{"formula": "*CHCHCHCHCCHO + *O → *CCHCHCHCCHO + *OH on Ir(211)", "xc": "harmonic transition-state theory on RPBE//rev-vdW-DF2", "remark": "a much lower path may exist", "log10(k_f/s⁻¹) at 200 °C, per site at unit coverages": -9.8, "log10(k_f/s⁻¹) at 300 °C, per site at unit coverages": -5.7, "log10(k_f/s⁻¹) at 400 °C, per site at unit coverages": -2.8, "lg(k_rev/s⁻¹) at 300 °C, site-normalised, unit coverages": -1.7}
{"formula": "the reaction Al(CH3CH(CH2)CH3)(acac)* → Al(CH3CH(CH2)CH3)* + acac* on Al-terminated RuAl(100)", "case": "acac: acetylacetonate", "xc": "harmonic transition-state theory on RPBE//rev-vdW-DF2", "remark": "DFT didn't follow the whole path", "log10(k_f/s⁻¹) at 200 °C": -3.8, "log10(k_f/s⁻¹) at 300 °C": -0.5, "log10(k_f/s⁻¹) at 400 °C": 1.8, "lg(k_rev/s⁻¹) at 300 °C, site-normalised, unit coverages": 12.6}
{"formula": "the reaction Ru(cyclo[C(CH(CH2)(CH3))CHCHC(CH3)CHCH])* → Ru* + cyclo[C(CH(CH2)(CH3))CHCHC(CH3)CHCH]* on Ru(10-15)", "xc": "harmonic transition-state theory on optB88-vdW//rev-vdW-DF2", "remark": "the same calculation in rev-vdW-DF2 missed its lab check on barriers; the barrier may be far too high, as the path may not begin at the reactant's lowest pose", "log10(k_f/s⁻¹) at 200 °C": 3.3, "log10(k_f/s⁻¹) at 300 °C": 5.1, "log10(k_f/s⁻¹) at 400 °C": 6.3, "lg(k_rev/s⁻¹) at 300 °C, site-normalised, unit coverages": 6.3}
{"formula": "surface reaction HCOOH_ads → HCO_ads + OH_ads over Ni(111)", "xc": "harmonic transition-state theory on rev-vdW-DF2", "remark": "this method missed its lab check on barriers", "log10(k_f/s⁻¹) at 200 °C": 4.9, "log10(k_f/s⁻¹) at 300 °C": 6.1, "log10(k_f/s⁻¹) at 400 °C": 7.0, "lg(k_rev/s⁻¹) at 300 °C, site-normalised, unit coverages": 4.6, "reactive sticking coefficient at 300 °C (log10)": -4.7}
{"formula": "elementary step CH₂CHCH* → CHCHCH* + H* on the Si-terminated (011) surface of IrSi (axes b < a < c)", "xc": "harmonic transition-state theory on r2SCAN+rVV10//rev-vdW-DF2", "remark": "the same calculation in rev-vdW-DF2 missed its lab check on barriers", "log10(k_f/s⁻¹) at 200 °C": 8.3, "log10(k_f/s⁻¹) at 300 °C": 9.2, "log10(k_f/s⁻¹) at 400 °C": 9.8, "lg(k_rev/s⁻¹) at 300 °C, site-normalised, unit coverages": 8.1}
{"formula": "the reaction SiI* → I* + Si* on Si-terminated C49-TiSi2(021) (axes a < c < b)", "xc": "harmonic transition-state theory on rev-vdW-DF2", "remark": "this method missed its lab check on barriers; the barrier may be too low, as DFT didn't follow the whole path", "log10(k_f/s⁻¹) at 200 °C": 8.1, "log10(k_f/s⁻¹) at 300 °C": 8.8, "log10(k_f/s⁻¹) at 400 °C": 9.4, "lg(k_rev/s⁻¹) at 300 °C, site-normalised, unit coverages": 6.0}
{"formula": "scission of surface-bound Al(CH₂CHCH₂)(C₂H₅) into surface-bound Al(CH₂CHCH₂) and C₂H₅ on the Al/Co termination of CoAl(110)", "xc": "harmonic transition-state theory on r2SCAN+rVV10//rev-vdW-DF2", "remark": "the same calculation in rev-vdW-DF2 missed its lab check on barriers; the slab's lower magnetic state isn't used", "log10(k_f/s⁻¹) at 200 °C": 1.6, "log10(k_f/s⁻¹) at 300 °C": 3.4, "log10(k_f/s⁻¹) at 400 °C": 4.7, "lg(k_rev/s⁻¹) at 300 °C, site-normalised, unit coverages": 3.5}
{"formula": "the reaction CH3CH* → CH2CH* + H* on Si-terminated TiSi(210) (axes b < c < a)", "xc": "harmonic transition-state theory on r2SCAN+rVV10//rev-vdW-DF2", "remark": "the same calculation in rev-vdW-DF2 missed its lab check on barriers", "log10(k_f/s⁻¹) at 200 °C": 7.0, "log10(k_f/s⁻¹) at 300 °C": 8.1, "log10(k_f/s⁻¹) at 400 °C": 8.8, "lg(k_rev/s⁻¹) at 300 °C, site-normalised, unit coverages": 10.8}
{"formula": "reaction acac* → CH3C(O)CHC(CH2)O* + H* on Ni/Si-terminated NiSi(010) (axes b < a < c)", "case": "acac: acetylacetonate", "xc": "harmonic transition-state theory on rev-vdW-DF2", "remark": "this method missed its lab check on barriers", "log10(k_f/s⁻¹) at 200 °C": 2.6, "log10(k_f/s⁻¹) at 300 °C": 4.3, "log10(k_f/s⁻¹) at 400 °C": 5.6, "lg(k_rev/s⁻¹) at 300 °C, site-normalised, unit coverages": 3.8}
{"formula": "the reaction H2* → 2 H* on Al-terminated θ-CuAl2(001) precovered with 9.6 Cl per nm²", "case": "1.46 nm² cell", "xc": "harmonic transition-state theory on r2SCAN+rVV10//rev-vdW-DF2", "remark": "the same calculation in rev-vdW-DF2 missed its lab check on clean surfaces' barriers; the surface itself rearranges; the layer has a lower arrangement that the search missed; the saddle has no imaginary mode on a rigid slab; may include a further rebuilding of the surface; DFT didn't follow the whole path", "log10(k_f/s⁻¹) at 200 °C": -0.1, "log10(k_f/s⁻¹) at 300 °C": 1.7, "log10(k_f/s⁻¹) at 400 °C": 2.9, "lg(k_rev/s⁻¹) at 300 °C, site-normalised, unit coverages": 1.1}
{"formula": "the reaction Al(CH3CH(CH2)CH3)3Cl* → Al(CH3CH(CH2)CH3)3* + Cl* on Al/Ni-terminated NiAl(110)", "xc": "harmonic transition-state theory on optB88-vdW//rev-vdW-DF2", "remark": "the same calculation in rev-vdW-DF2 missed its lab check on barriers", "log10(k_f/s⁻¹) at 200 °C": 8.8, "log10(k_f/s⁻¹) at 300 °C": 9.6, "log10(k_f/s⁻¹) at 400 °C": 10.2, "lg(k_rev/s⁻¹) at 300 °C, site-normalised, unit coverages": 9.8}
{"formula": "dissociation of adsorbed Mo(NH₂)Cl₃ into adsorbed Mo(NH₂)Cl₂ and Cl on Mo/N-terminated β-Mo₂N(001)", "xc": "harmonic transition-state theory on RPBE//rev-vdW-DF2", "log10(k_f/s⁻¹) at 200 °C": 7.3, "log10(k_f/s⁻¹) at 300 °C": 8.3, "log10(k_f/s⁻¹) at 400 °C": 9.0, "lg(k_rev/s⁻¹) at 300 °C, site-normalised, unit coverages": 9.1}
{"formula": "surface reaction Mo(PF)F_ads → MoF_ads + PF_ads over Mo(110)", "xc": "harmonic transition-state theory on RPBE//rev-vdW-DF2", "log10(k_f/s⁻¹) at 200 °C": 5.6, "log10(k_f/s⁻¹) at 300 °C": 6.9, "log10(k_f/s⁻¹) at 400 °C": 7.8, "lg(k_rev/s⁻¹) at 300 °C, site-normalised, unit coverages": 5.8}
{"formula": "the reaction CH3C(CH2)OH* → CH3C(CH)OH* + H* on Co/Si-terminated CoSi2(110)", "xc": "harmonic transition-state theory on optB88-vdW//rev-vdW-DF2", "remark": "the same calculation in rev-vdW-DF2 missed its lab check on barriers", "log10(k_f/s⁻¹) at 200 °C": 4.1, "log10(k_f/s⁻¹) at 300 °C": 6.0, "log10(k_f/s⁻¹) at 400 °C": 7.2, "lg(k_rev/s⁻¹) at 300 °C, site-normalised, unit coverages": 6.7, "reactive sticking coefficient at 300 °C (log10)": -0.8}
{"formula": "reaction Ta((CH3)3CN)(N(CH3)2)* → Ta(N(CH3)2)* + (CH3)3CN* on N-terminated ε-TaN(10-11)", "xc": "harmonic transition-state theory on rev-vdW-DF2", "remark": "this method missed its lab check on barriers; the saddle has no imaginary mode on a rigid slab", "log10(k_f/s⁻¹) at 200 °C": 3.2, "log10(k_f/s⁻¹) at 300 °C": 4.9, "log10(k_f/s⁻¹) at 400 °C": 6.2, "lg(k_rev/s⁻¹) at 300 °C, site-normalised, unit coverages": 5.5}
{"formula": "CH₃CH₂CH₂CH* → CH₃CH₂CH₂C* + H* on Co/Si-terminated CoSi(100)", "xc": "harmonic transition-state theory on RPBE//rev-vdW-DF2", "log10(k_f/s⁻¹) at 200 °C": 4.7, "log10(k_f/s⁻¹) at 300 °C": 6.2, "log10(k_f/s⁻¹) at 400 °C": 7.3, "lg(k_rev/s⁻¹) at 300 °C, site-normalised, unit coverages": 10.4}
{"formula": "formation of SiOC(CH₃)(CHC(CH₃)(O))* and H* from SiHOC(CH₃)(CHC(CH₃)(O))* on the PtSi(011) surface terminated by Si atoms (axes chosen so that b < a < c)", "xc": "harmonic transition-state theory on RPBE//rev-vdW-DF2", "log10(k_f/s⁻¹) at 200 °C": 8.9, "log10(k_f/s⁻¹) at 300 °C": 9.7, "log10(k_f/s⁻¹) at 400 °C": 10.3, "lg(k_rev/s⁻¹) at 300 °C, site-normalised, unit coverages": 6.9}
{"formula": "decomposition of adsorbed RhCl(CO)₂ to adsorbed RhCl(CO) and adsorbed CO on Rh(111) with 3.0 preadsorbed Cl atoms per nm²", "case": "A = 1.01 nm²", "xc": "harmonic transition-state theory on r2SCAN+rVV10//rev-vdW-DF2", "remark": "the same calculation in rev-vdW-DF2 missed its lab check on clean surfaces' barriers; the slab's lower magnetic state isn't used", "log10(k_f/s⁻¹) at 200 °C": 11.7, "log10(k_f/s⁻¹) at 300 °C": 12.0, "log10(k_f/s⁻¹) at 400 °C": 12.1, "lg(k_rev/s⁻¹) at 300 °C, site-normalised, unit coverages": 7.5, "log10(reaction probability per collision from the gas) at 300 °C, site blocking by the layer ignored": 0.0}
{"formula": "the reaction CH3NH* → CH3* + NH* on Hf/N-terminated HfN(100)", "xc": "harmonic transition-state theory on RPBE//rev-vdW-DF2", "remark": "the program warned about an electronic state", "log10(k_f/s⁻¹) at 200 °C": -7.6, "log10(k_f/s⁻¹) at 300 °C": -3.8, "log10(k_f/s⁻¹) at 400 °C": -1.2, "lg(k_rev/s⁻¹) at 300 °C, site-normalised, unit coverages": -10.1}
{"formula": "elementary step COH* + * → CO* + H* on W(110)", "xc": "harmonic transition-state theory on r2SCAN+rVV10//rev-vdW-DF2", "remark": "the same calculation in rev-vdW-DF2 missed its lab check on barriers", "log10(k_f/s⁻¹) at 200 °C": 3.8, "log10(k_f/s⁻¹) at 300 °C": 5.4, "log10(k_f/s⁻¹) at 400 °C": 6.6, "lg(k_rev/s⁻¹) at 300 °C, site-normalised, unit coverages": -2.7}
{"formula": "elementary step SiH₂OC(CH₃)(CHC(CH₃)(O))* → SiHOC(CH₃)(CHC(CH₃)(O))* + H* over the Si-terminated NiSi₂(111) slab", "xc": "harmonic transition-state theory on r2SCAN+rVV10//rev-vdW-DF2", "remark": "the same calculation in rev-vdW-DF2 missed its lab check on barriers", "log10(k_f/s⁻¹) at 200 °C": 6.7, "log10(k_f/s⁻¹) at 300 °C": 7.7, "log10(k_f/s⁻¹) at 400 °C": 8.5, "lg(k_rev/s⁻¹) at 300 °C, site-normalised, unit coverages": 5.5}
{"formula": "scission of surface-bound Ti(C₆H₆)(NH₃) into surface-bound Ti(NH₃) and C₆H₆ on the N/Ti termination of TiN(100)", "xc": "harmonic transition-state theory on r2SCAN+rVV10//rev-vdW-DF2", "remark": "the same calculation in rev-vdW-DF2 missed its lab check on barriers", "log10(k_f/s⁻¹) at 200 °C": -4.6, "log10(k_f/s⁻¹) at 300 °C": -1.0, "log10(k_f/s⁻¹) at 400 °C": 1.5, "lg(k_rev/s⁻¹) at 300 °C, site-normalised, unit coverages": 13.1}
{"formula": "the reaction HN(CH3)2* → N(CH3)2* + H* on Si-terminated TaSi2(10-12)", "xc": "harmonic transition-state theory on optB88-vdW//rev-vdW-DF2", "remark": "the same calculation in rev-vdW-DF2 missed its lab check on barriers", "log10(k_f/s⁻¹) at 200 °C": 4.5, "log10(k_f/s⁻¹) at 300 °C": 6.0, "log10(k_f/s⁻¹) at 400 °C": 7.0, "lg(k_rev/s⁻¹) at 300 °C, site-normalised, unit coverages": 2.2, "reactive sticking coefficient at 300 °C (log10)": -1.0}
{"formula": "SiBr* + H* → HBr* + Si* on the silicon-terminated (112) surface of tetragonal MoSi₂", "xc": "harmonic transition-state theory on rev-vdW-DF2", "remark": "this method missed its lab check on barriers; the surface itself rearranges", "log10(k_f/s⁻¹) at 200 °C, per site at unit coverages": -0.2, "log10(k_f/s⁻¹) at 300 °C, per site at unit coverages": 2.1, "log10(k_f/s⁻¹) at 400 °C, per site at unit coverages": 3.8}
{"formula": "reaction Ru(PF₃)₃* → Ru(PF₃)₂* + PF₃* on Ru/Si-terminated CsCl-type RuSi(110)", "xc": "harmonic transition-state theory on r2SCAN+rVV10//rev-vdW-DF2", "remark": "the same calculation in rev-vdW-DF2 missed its lab check on barriers", "log10(k_f/s⁻¹) at 200 °C": 0.6, "log10(k_f/s⁻¹) at 300 °C": 2.7, "log10(k_f/s⁻¹) at 400 °C": 4.1, "lg(k_rev/s⁻¹) at 300 °C, site-normalised, unit coverages": 3.8}
{"formula": "reaction Al(CH3CH(CH2)CH3)2(CH3)* → Al(CH3CH(CH2)CH3)2* + CH3* on Al-terminated γ-TiAl(110)", "xc": "harmonic transition-state theory on optB88-vdW//rev-vdW-DF2", "remark": "the same calculation in rev-vdW-DF2 missed its lab check on barriers", "log10(k_f/s⁻¹) at 200 °C": 12.5, "log10(k_f/s⁻¹) at 300 °C": 12.5, "log10(k_f/s⁻¹) at 400 °C": 12.6, "lg(k_rev/s⁻¹) at 300 °C, site-normalised, unit coverages": 9.7, "reactive sticking coefficient at 300 °C (log10)": 0.0}
{"formula": "Al(N(CH₃)₂)Cp* → Al(N(CH₃)₂)* + Cp* on Al/Rh-terminated RhAl(110) (* = adsorbed)", "xc": "harmonic transition-state theory on rev-vdW-DF2", "remark": "this method missed its lab check on barriers; no saddle, and the path may rise further", "log10(k_f/s⁻¹) at 200 °C": 12.8, "log10(k_f/s⁻¹) at 300 °C": 12.7, "log10(k_f/s⁻¹) at 400 °C": 12.6, "lg(k_rev/s⁻¹) at 300 °C, site-normalised, unit coverages": 10.2}